Relaxed structures from a DFT study of N on O's site next to N on O's site in HfZrO4 (Pc); polar orthorhombic phase, Hf and Zr in alternate (001) planes, on the O site with 2 Hf and 1 Zr at a mean 2.11 Å and the O site with 2 Hf and 2 Zr at a mean 2.19 Å

They can include metastable forms, forms that only their symmetry keeps from distorting, and reference structures, such as a clean host or a free molecule. Many lattices were held, and may come from another functional. Learned potentials proposed many of the starting structures, and made any amorphous part.

A supercell with the defect (24 Hf, 2 N, 94 O and 24 Zr atoms, charge -1, net moment 1 μB), relaxed in HSE06:
144
Lattice="-5.2731 -10.1022 5.0861 -5.25 5.0511 -10.1482 5.2808 -5.0511 -10.1641" pbc="T T T"
Zr -0.106 -1.148 -17.78
O -1.38 -4.871 -16.477
O -1.429 0.213 -16.493
N -0.698 -2.214 -15.942
Hf -2.431 -6.246 -15.201
Hf 0.231 -3.947 -15.209
Hf -2.449 -1.147 -15.219
O -3.805 -5.219 -13.963
O -1.183 0.173 -13.969
O -1.175 -4.884 -13.948
O -3.829 -0.163 -13.947
O -4.547 -7.908 -13.455
O -1.912 -7.237 -13.413
O -4.548 -2.866 -13.423
O 0.708 -2.892 -13.407
O -1.947 -2.15 -13.364
Zr -2.812 -8.977 -12.652
Zr -0.15 -6.261 -12.669
Zr -5.402 -6.249 -12.674
Zr -2.769 -3.859 -12.677
Zr 2.491 -3.86 -12.69
Zr -0.144 -1.192 -12.688
Zr -2.771 1.186 -12.681
N -4.025 -10.324 -11.406
O -1.352 -9.898 -11.413
O -4.038 -5.218 -11.407
O 1.232 -5.234 -11.406
O -1.402 -4.867 -11.4
O 3.869 -4.872 -11.432
O -4.028 -0.179 -11.398
O -1.396 0.186 -11.408
O -3.352 -7.87 -10.877
O -5.977 -7.25 -10.882
O -3.344 -2.854 -10.855
O 1.927 -2.86 -10.865
O -5.973 -2.194 -10.865
O -0.706 -2.195 -10.857
O -3.339 2.201 -10.884
O -0.702 -7.237 -10.846
Hf -2.479 -11.257 -10.18
Hf -5.057 -8.968 -10.17
Hf 0.195 -8.934 -10.151
Hf 2.825 -6.225 -10.155
Hf -2.444 -6.226 -10.141
Hf -5.075 -3.874 -10.142
Hf 0.19 -3.879 -10.149
Hf -2.439 -1.174 -10.145
Hf -5.065 1.188 -10.133
O -1.199 -9.922 -8.896
O -3.819 -5.227 -8.884
O 1.437 -5.239 -8.887
O -6.448 -4.877 -8.885
O -1.187 -4.865 -8.878
O 4.06 -4.845 -8.918
O -3.818 -0.182 -8.88
O -6.449 0.175 -8.879
O -1.183 0.176 -8.891
O -3.824 -10.292 -8.841
O 3.328 -7.244 -8.374
O 0.705 -2.873 -8.352
O -4.528 2.183 -8.365
O -1.928 -12.281 -8.325
O -4.542 -7.923 -8.334
O 0.703 -7.934 -8.338
O -7.186 -7.231 -8.343
O -1.925 -7.223 -8.336
O -4.557 -2.877 -8.334
O -7.184 -2.183 -8.347
O -1.927 -2.177 -8.34
Zr -0.161 -11.288 -7.618
Zr -2.785 -8.92 -7.603
Zr 2.491 -8.916 -7.614
Zr -5.405 -6.249 -7.61
Zr -0.15 -6.24 -7.609
Zr -8.046 -3.872 -7.612
Zr -2.778 -3.866 -7.601
Zr 2.482 -3.865 -7.621
Zr -5.414 -1.191 -7.604
Zr -0.143 -1.182 -7.613
Zr -2.782 1.192 -7.596
O -9.303 -5.228 -6.351
O -4.042 -10.288 -6.313
O 1.225 -10.281 -6.338
O -1.404 -9.916 -6.332
O -4.04 -5.241 -6.329
O 1.211 -5.227 -6.331
O -6.671 -4.868 -6.331
O -1.411 -4.874 -6.327
O -4.02 -0.229 -6.333
O -1.393 0.171 -6.34
O -0.72 -12.293 -5.801
O -3.342 -7.912 -5.781
O 1.945 -7.9 -5.799
O -5.976 -7.252 -5.797
O -0.705 -7.249 -5.788
O -3.344 -2.872 -5.778
O -8.614 -2.849 -5.809
O 1.902 -2.847 -5.803
O -5.978 -2.201 -5.784
O -0.721 -2.203 -5.803
O -3.31 2.12 -5.743
Hf 0.187 -13.973 -5.091
Hf -2.446 -11.278 -5.07
Hf -5.079 -8.928 -5.063
Hf 0.193 -8.933 -5.071
Hf -7.704 -6.226 -5.071
Hf -2.445 -6.232 -5.066
Hf -5.083 -3.883 -5.061
Hf 0.18 -3.871 -5.07
Hf -2.439 -1.184 -5.074
O -9.089 -5.212 -3.866
O -3.824 -10.282 -3.805
O -1.187 -9.923 -3.812
O -3.822 -5.235 -3.808
O -6.454 -4.893 -3.809
O -1.195 -4.875 -3.809
O -3.812 -0.214 -3.788
O -1.191 0.175 -3.821
O -1.939 -12.268 -3.265
O -4.558 -7.926 -3.266
O -7.189 -7.235 -3.27
O -1.927 -7.228 -3.263
O -4.563 -2.888 -3.258
O 0.707 -2.863 -3.277
O -1.921 -2.19 -3.276
Zr -2.784 -8.919 -2.528
Zr -5.418 -6.238 -2.522
Zr -0.151 -6.233 -2.527
Zr -2.784 -3.869 -2.529
Zr -0.153 -1.18 -2.54
O -4.045 -10.28 -1.258
O -1.415 -9.913 -1.254
O -4.029 -5.24 -1.251
O -1.409 -4.866 -1.253
O -3.356 -7.904 -0.718
O -5.996 -7.248 -0.727
O -3.36 -2.854 -0.722
O -0.722 -2.193 -0.723
Hf -2.447 -11.286 0
Hf -5.094 -8.92 0.003
Hf -2.454 -6.225 0.005
O -3.832 -10.279 1.255
O -3.835 -5.231 1.267
O -4.572 -7.921 1.801
